First-principles data

Ru₂Al₃ in I4/mmm, +1% uniaxial strain along [100] | PBEsol+DMFT | highest long-lived on-site d-electron moment in the paramagnetic (PM) phase: 0.032 μB | largest instantaneous d-electron local moment: 1.367 μB | effective mass enhancement: 1.081
TaRhPtPd in I4̄m2 | PBEsol+DMFT | highest long-lived on-site d-electron moment in the paramagnetic (PM) phase: 0.063 μB | largest instantaneous d-electron local moment: 1.229 μB | effective mass enhancement: 1.056
BaNiGa2 in R-3m, on the lattice of BaIrGa2 | PBEsol+DMFT | highest long-lived on-site d-electron moment in the paramagnetic (PM) phase: 0.062 μB | largest instantaneous d-electron local moment: 0.980 μB | effective mass enhancement: 1.110
tau-manganese aluminum, -1.6% biaxial strain in the (110) plane | PBEsol+DMFT | highest long-lived on-site d-electron moment in the paramagnetic (PM) phase: 2.437 μB | largest instantaneous d-electron local moment: 2.879 μB
tricobalt nitride in P6₃22, +0.75% uniaxial strain along [0001] | PBEsol+DMFT | highest long-lived on-site d-electron moment in the paramagnetic (PM) phase: 0.562 μB | largest instantaneous d-electron local moment: 1.575 μB | effective mass enhancement: 2.160
MoZn₃ in Pmm2, on the lattice of MoPd3 | PBEsol+DMFT | highest long-lived on-site d-electron moment in the paramagnetic (PM) phase: 0.158 μB | largest instantaneous d-electron local moment: 1.765 μB | effective mass enhancement: 1.135
TiAl₂ in Cmmm, -3% biaxial strain in the (100) plane | PBEsol+DMFT | highest long-lived on-site d-electron moment in the paramagnetic (PM) phase: 0.158 μB | largest instantaneous d-electron local moment: 1.652 μB | effective mass enhancement: 1.157
Cr₅Pb in Cmmm | PBEsol+DMFT | highest long-lived on-site d-electron moment in the paramagnetic (PM) phase: 1.118 μB | largest instantaneous d-electron local moment: 2.330 μB | effective mass enhancement: 1.805
MnRh2Al3 in P4/mmm, +1.5% biaxial strain in the (001) plane, other dimensions held | PBEsol+DMFT | highest long-lived on-site d-electron moment in the paramagnetic (PM) phase: 2.572 μB | largest instantaneous d-electron local moment: 2.978 μB
NbZrAg in I4mm | PBEsol+DMFT | highest long-lived on-site d-electron moment in the paramagnetic (PM) phase: 0.144 μB | largest instantaneous d-electron local moment: 1.774 μB | effective mass enhancement: 1.060
NbVN₂ in Imm2, -1.2% uniaxial strain along [001] | PBEsol+DMFT | highest long-lived on-site d-electron moment in the paramagnetic (PM) phase: 0.081 μB | largest instantaneous d-electron local moment: 1.666 μB | effective mass enhancement: 1.192
CoPdNi₄ in F4̄3m | PBEsol+DMFT | highest long-lived on-site d-electron moment in the paramagnetic (PM) phase: 1.610 μB | largest instantaneous d-electron local moment: 1.869 μB
CdMnS₂ in Pmm2 | PBEsol+DMFT (remark: not the ground state) | highest long-lived on-site d-electron moment in the paramagnetic (PM) phase: 4.805 μB | largest instantaneous d-electron local moment: 4.825 μB
Ni₆Ga₄AlSn in I4/mmm | PBEsol+DMFT | highest long-lived on-site d-electron moment in the paramagnetic (PM) phase: 0.047 μB | largest instantaneous d-electron local moment: 0.960 μB | effective mass enhancement: 1.181
GdCo₃B₂ in P6/mmm | PBEsol+DMFT | highest long-lived on-site d-electron moment in the paramagnetic (PM) phase: 0.127 μB | largest instantaneous d-electron local moment: 1.419 μB | effective mass enhancement: 1.300
ZnCo₂In in P4/mmm | PBEsol+DMFT | highest long-lived on-site d-electron moment in the paramagnetic (PM) phase: 0.282 μB | largest instantaneous d-electron local moment: 1.385 μB | effective mass enhancement: 1.708